With BEEF-vdW on rescaled rev-vdW-DF2 geometries, we obtain for substitutional Sn at a site 5.2 Å below the Mo(111) surface (remark: the same calculation in rev-vdW-DF2 missed its lab check on pure metals) a substitutional energy of Sn at the Mo site (reference states: crystalline α-Sn and Mo) of 1.11 eV. Calculations on interstitial Mg in monoclinic HfO2 in P21/c with HSE06 (remark: the guest may have taken a host atom's site; this charge state isn't settled) yield a shortest Mg–O bond length, q = -2 of 1.93 Å. With LAK with a full core hole on r2SCAN geometries, we obtain for a random O atom in reduced-density amorphous InGaZnO4 (ρ = 5.24 g cm⁻³) (defect-free) (remark: such values missed their lab check; a learned potential made the glass) an average oxygen K-edge X-ray absorption threshold of 32 sites, taken where the cross section reaches 0.25 Mb with 1 eV broadening and calibration against the measured peak of ZnO of 532.02 eV, a lower end of the range of oxygen K-edge onsets across 32 sites (defined at 0.25 Mb, 1 eV spectral broadening, energy axis calibrated with the measured ZnO peak) of 531.27 eV, an upper end of the range of oxygen K-edge onsets across 32 sites (defined at 0.25 Mb, 1 eV spectral broadening, energy axis calibrated with the measured ZnO peak) of 533.19 eV, a variability (1 SD) of the O K-edge absorption threshold across 32 sites of 0.53 eV, an onset energy of oxygen K-shell absorption (0.25 Mb crossing, 1 eV spectral broadening, calibrated with the measured ZnO peak, average of the 3 atoms with bonds to 2 Ga and 1 Zn) of 532.59 eV and an onset energy of oxygen K-shell absorption (0.25 Mb crossing, 1 eV spectral broadening, calibrated with the measured ZnO peak, average of the 3 atoms with bonds to 2 In and 2 Zn) of 531.61 eV. Calculations on an H atom (neighbours Zn at 1.63 Å (which has 3 O), Zn at 1.87 Å (4 O), In at 2.42 Å (5 O); nearest O at 2.20 and 2.65 Å) at interstitial H (charge 0; as H on metal; nearest metals Zn at 1.6 Å, Zn at 1.9 Å, In at 2.4 Å, Zn at 3.1 Å and Zn at 3.2 Å) in a-In-Zn-O (cation ratio In:Zn = 1:1) with HSE06 on r2SCAN geometries (remark: a learned potential made the glass; the structure isn't a minimum in HSE06; this form is never the stable one in HSE06) yield a s-channel spin population in the atom's projector augmented-wave sphere of 0.161 electrons. Calculations on O trapped at a vacancy of Al in IrAl in Pm-3m (O next to 4 Al and 1 Ir, one Ir atom moved from its own site to a site of Al, including the vacancy's formation, O taken from H2O with release of H2, removed Al referred to the pure element) with r2SCAN (remark: not checked against measurements; the real crystal is probably full of vacancies, unlike this ideal one) yield a solution energy E_sol excluding zero-point energy of 4.44 eV and a ZPE-corrected solution energy of 4.21 eV. Calculations on a wurtzite Al0.67Sc0.33N(0001) thin-film capacitor with its top and bottom Ir(111) electrodes shorted together (8 cation planes thick, ordered alloy with zigzag chains of the rarer cation, fcc Ir strained to fit the film, abrupt single-domain model) with r2SCAN+rVV10 (remark: this method missed its lab check; includes any change in the interface's bonding) yield a Φ_n(P away from electrode) − Φ_n(P toward electrode) of -0.43 eV, a switching-induced shift of the electron injection barrier, extrapolated to a thick film (P away from minus toward the electrode) of -0.42 eV and an effective screening length of the metal–ferroelectric interface of -0.017 Å. With HSE06 on r2SCAN geometries, we obtain for In2O3 (cubic, Ia-3) with 6.25% Sn occupancy of the In sublattice (1.9×10²¹ cm⁻³) (periodic array of neutral dopants, site beside 6 O, at the undoped r2SCAN lattice, site symmetry -3, no spin-orbit coupling) (remark: this method missed its lab check; another form is close in energy, and other methods may prefer it) an E_F − E_V of 4.118 eV, an optical band gap widening of 1.558 eV, an electron optical effective mass of 0.428 mₑ and an unscreened free-carrier plasma energy of 2.48 eV. Calculations on free-standing 1T-PtSe2 monolayer with La at the Pt site with HSE06 yield an equilibrium charge state at midgap of -1 e, a highest accessible stable charge state q of 1 e and a lowest thermodynamically stable charge state of -1 e. With scalar-relativistic LDA, we obtain for a neutral Sn atom interacting with a neutral Cs atom in vacuum (lowest electronic state found, head-on collision, by centre-of-mass energy) (remark: not checked against measurements) a r_min(E = 1000 eV) of 0.741 Å and a r_min(E = 3000 eV) of 0.533 Å. With a collision-limit estimate on r2SCAN-D4//PBE0-D3(BJ), we obtain for the gas-phase reaction GaMe2(dmae) → GaMe2 + dmae (dmae: 2-dimethylaminoethoxo) (remark: not checked against measurements) a log10 of the upper limit to the high-pressure-limit rate constant (s⁻¹) at 200 °C of -25.4, a log10 of the upper limit to the high-pressure-limit rate constant (s⁻¹) at 300 °C of -17.4 and a log10 of the upper limit to the high-pressure-limit rate constant (s⁻¹) at 400 °C of -11.8. Calculations on the gas-phase dissociation AlH2(iBu) → AlH2 + iBu with r2SCAN-D4//ωB97X-D3(BJ) (remark: not checked against measurements) yield a bond dissociation energy (BDE) at 0 K of 3.01 eV. Calculations on the reaction FeCl2(CO)(g) + e⁻ → FeCl2⁺(g) + CO(g) + 2e⁻ with PBE0-D3(BJ)//ωB97X-D3(BJ) (remark: not checked against measurements) yield a minimum energy thermochemically required for the reaction at 0 K of 10.63 eV. Calculations on a freestanding ZrO2 membrane with (111) faces and 4 cation layers, derived from the centrosymmetric Pbcn polymorph (indexed on a 5.0 × 5.6 × 5.2 Å cell, bare) with one-shot HSE06 on r2SCAN+rVV10 orbitals and geometries (remark: not checked against measurements) yield a ΔE_bulk of the parent phase relative to the m-phase (P21/c) of 108.6 meV per cation. Calculations on Ag in place of one Ni atom 0.7 Å below the Ni-terminated δ-Ni2Si(100) surface (axes b < a < c, Ag relaxes off the site) with RPBE on rescaled rev-vdW-DF2 geometries (remark: the same calculation in rev-vdW-DF2 missed its lab check on pure metals; the clean slab may be magnetic) yield a substitution energy ΔE_sub (Ag source: solid Ag, Ni sink: bulk ferromagnetic Ni) of 0.67 eV. With r2SCAN with semicore states, we obtain for a Zn atom (bonded to 4 O at 1.91 to 2.03 Å) in a-Ga-Zn-O (cation ratio Ga:Zn = 1:5) (defect-free, quenched sample 1) (remark: such values missed their lab check; a learned potential made the glass) a QCC C_Q for Zn-67 of 14.6 MHz. With RPBE, we obtain for interstitial O at the Σ5 (310)[001] symmetric tilt grain boundary in θ-CuAl2 (one solute atom per 0.91 nm²) (remark: not checked against measurements) a free-surface minus interface segregation energy per solute atom (Rice-Wang, negative = embrittling), with the most stable site on either fracture surface of -0.27 eV. Calculations on the first intermediate in the aqueous oxidation of the Si-Ge bond of SiH2(OH)-GeH3 (a cluster model of SiGe) by H2O2 (3 further explicit waters, etchant at 1 mol/L, multistep oxidation; at this point: adduct) with B3LYP-D4/C-PCM yield a silicon–germanium separation along the bond to the leaving group of 2.427 Å. Calculations on substitutional Mn on the Mo site at the (112)[1-10] symmetric tilt grain boundary of C11b MoSi2 (4.89 solute atoms per nm²) with PBEsol (remark: the functionals differ on the solute's moment) yield a magnetic moment of the Mn impurity of 0.16 μB. Calculations on the dissociation of adsorbed SiCl2SiCl3 into adsorbed SiCl3 and SiCl2 on Si-terminated C49 TiSi2(021) (lattice parameters a < c < b) with RPBE//rev-vdW-DF2 yield a barrier height from the adsorbed reactant to the transition state of 0.75 eV. With r2SCAN, we obtain for Si on Hf's site next to interstitial H in HfSiO4 in I41/amd (charge -1, C1 symmetry, local vibrational mode: the 3rd highest of 4, mostly of atoms other than the defect's H and Si, in a phonon gap) a normalized kinetic energy distribution (KED) weight in the mode for a neighboring O atom 1.72 Å away from the defect's Si of 0.55, a mode KE fraction on one nearby Si of 0.17, a normalized kinetic energy distribution (KED) weight in the mode for a neighboring O atom 1.66 Å away from the defect's Si of 0.04, a proportion of the vibrational mode's kinetic energy localised on the hydrogen of the defect of 0.03 and a proportion of the vibrational mode's kinetic energy localised on the silicon of the defect of 0.03. Calculations on N on O's site in amorphous In2O3 (at an O site originally bonded to In at 2.12 Å, In at 2.15 Å, In at 2.17 Å, In at 2.47 Å) with DD-PBE0 (remark: a learned potential made the glass; not checked against measurements, and a related check on crystals missed; one site in one model) yield a reaction energy ΔE for V_O (charge 0) + ½N2 → filled site (charge -1) with E_F at the conduction band minimum (negative if favourable) of 0.81 eV and a reaction energy ΔE for V_O (charge +2) + ½N2 → filled site (charge -1) with E_F at the conduction band minimum (negative if favourable) of 1.05 eV. Calculations on electron-impact dissociative attachment of AsHI gas forming AsI and H⁻ with PBE0-D3(BJ)//ωB97X-D3(BJ) (remark: not checked against measurements) yield a minimum energy thermochemically required for the reaction at 0 K of 2.10 eV. With LDA, we obtain for NaCl-type GaN with Si on 6.25% of cation sites, compensated by 2.08% cation-site vacancies (stress-free, one quasi-random Ga44Si3N48 cell) (remark: the same calculation in r2SCAN+rVV10 missed its lab check) an E − E_wz of 808.2 meV per formula unit. With transition-state theory on r2SCAN+rVV10, we obtain for the reaction B-N + NH3 → B-NH2 + H-N of one molecule with one B-N bond in a-BN with sp² hybridization (at one 1.46 Å bond picked as typical, with the attacked B bonded to 3 N, and the leaving N to 3 B at angles of 106° and 128° to the bond) (remark: not checked against measurements; the glass is a bond-switching model; other bonds change too; may be several orders of magnitude too high; the highest of 2 saddles; no tunnelling or back reaction) a log₁₀ k_eff (effective rate per bond in s⁻¹, equilibrium with 1 bar gas, 25 °C) of -30.1. With r2SCAN+rVV10, we obtain for the etch step *TaCl4 + *Cl → TaCl5(g) (the Ta is an adatom, and takes Cl from the terrace) on Ta(110) with 0.8 Cl per nm² on its terrace (1.23 nm² cell) (remark: not checked against measurements; its electronic state is in doubt; the initial surface has a lower form) a reaction energy to the adsorbed product in its lowest form found of 0.65 eV. Calculations on an O atom (bonded to 2 In and 1 Zn; 3.84 Å from the defect) at interstitial H (charge -1; as a hydroxyl; nearest metals Zn at 2.4 Å, Zn at 2.5 Å, In at 2.8 Å, In at 2.9 Å and In at 2.9 Å) in In-Ga-Zn oxide (amorphous, 2:2:1 metal atomic ratio) with r2SCAN (remark: not checked against measurements; a learned potential made the glass; metals trap two of the electrons, and in HSE06 such forms are almost never as stable as charge +1; includes a lasting rearrangement of the glass; without the cell's charged background, about 0.2 eV higher per unit of positive charge; with the core hole its sign may differ) yield an initial-state O 1s binding energy relative to the average for oxygen in the defect-free film of -0.70 eV and a defect-induced initial-state shift in the O 1s binding energy of the same atom of -0.03 eV. With PBE0-D3(BJ), we obtain for the gas-phase reaction MgI2 → MgI + I (remark: not checked against measurements) a reaction enthalpy for bond cleavage at 298 K of 316.7 kJ mol⁻¹ and a reaction entropy at 298 K and 1 bar of 128 J/(mol K). With r2SCAN-D4//ωB97X-D3(BJ), we obtain for the gas-phase ligand-exchange reaction AlH(CH3)2 + SiH2I2 → AlH(CH3)I + SiH2ICH3 (remark: not checked against measurements) an activation enthalpy at 298 K relative to the separated reactants on the singlet surface of 64.7 kJ mol⁻¹. With PBE0-D3(BJ), we obtain for gaseous MgCl(OH) a dipole moment of 1.93 D, a highest occupied molecular orbital (HOMO) energy of -8.35 eV, a theoretical frontier orbital energy gap of 6.86 eV, a ZPE correction to the electronic energy of 34.3 kJ mol⁻¹, an absolute entropy at 298 K (standard state) of 287 J/(mol K) and a harmonic frequency of the strongest IR band of 832 cm^-1. Calculations on the reaction OH* + AcOH → OAc* + H2O (AcOH = acetic acid) on a-Al2O3 (7.2 OH/nm²) (1.11 nm² cell, gas at 10 Pa) with transition-state theory on optB88-vdW//r2SCAN+rVV10 (remark: r2SCAN+rVV10 missed its lab check on sticking probabilities; includes a surface proton's move; one patch of a glass that a learned potential made; the slab has a lower form; with estimated vibrations) yield an Arrhenius parameter E_a for the rate constant from the adsorbed state at 250 °C of 0.57 eV and a log10 of the forward rate constant from the adsorbed state (s⁻¹) at 250 °C of 7.9. Calculations on gaseous ZrCp2Cl (name: chlorobis(cyclopentadienyl)zirconium) with ωB97M-V without VV10//ωB97X-D3(BJ) yield a dipole moment of 3.39 D. Calculations on Sc-doped wurtzite AlN with Sc on 41.7% of cation sites ((0001) film at -1% biaxial strain, one quasi-random Al28Sc20N48 cell) with r2SCAN+rVV10 yield a crystal density of 3.430 g/cm3, an effective polar-mode frequency perpendicular to the c-axis of 610 cm^-1 and an effective polar-mode frequency along the c-axis of 492 cm^-1.